formula  system  functional  remark  result
gaseous Ni(CO)3(thf)  name: tricarbonyl(tetrahydrofuran)nickel  ωB97M-V//ωB97X-D3(BJ)  -  C(2p) character of the attached electron's orbital after anion fragmentation 64 %; O(2p) character of the attached electron's orbital after anion fragmentation 24 %; excess-electron MO character beyond the occupied free-atom AO shells in the dissociated anion 12 %; √⟨r²⟩ for the orbital holding the added electron in the fragmented anion 2.3 Å
gaseous Si(OMe)3(StBu)  name: (tert-butanethiolato)trimethoxysilane  ωB97M-V//ωB97X-D3(BJ)  -  C(2p) character of the attached electron's orbital after anion fragmentation 71 %; H(1s) character of the attached electron's orbital after anion fragmentation 23 %; S(3p) character of the attached electron's orbital after anion fragmentation 4 %; √⟨r²⟩ for the orbital holding the added electron in the fragmented anion 1.8 Å
gaseous AcOEt  name: ethyl acetate  ωB97M-V//ωB97X-D3(BJ)  the ion is at best metastable  C(2p) character of the attached electron's orbital after anion fragmentation 92 %; H(1s) character of the attached electron's orbital after anion fragmentation 7 %; √⟨r²⟩ for the orbital holding the added electron in the fragmented anion 1.3 Å
gaseous CHF2CF2CH2F  name: 1,1,2,2,3-pentafluoropropane  ωB97M-V//ωB97X-D3(BJ)  the ion is at best metastable  C(2p) character of the attached electron's orbital after anion fragmentation 91 %; F(2p) character of the attached electron's orbital after anion fragmentation 5 %; √⟨r²⟩ for the orbital holding the added electron in the fragmented anion 1.2 Å
gaseous Pt(C2H4)(CO)3  name: tricarbonyl(ethylene)platinum  ωB97M-V//ωB97X-D3(BJ)  -  C(2p) character of the attached electron's orbital after anion fragmentation 62 %; O(2p) character of the attached electron's orbital after anion fragmentation 24 %; excess-electron MO character beyond the occupied free-atom AO shells in the dissociated anion 13 %; √⟨r²⟩ for the orbital holding the added electron in the fragmented anion 2.4 Å
gaseous tBuCl  name: tert-butyl chloride  ωB97M-V//ωB97X-D3(BJ)  -  C(2p) character of the attached electron's orbital after anion fragmentation 72 %; H(1s) character of the attached electron's orbital after anion fragmentation 22 %; √⟨r²⟩ for the orbital holding the added electron in the fragmented anion 1.7 Å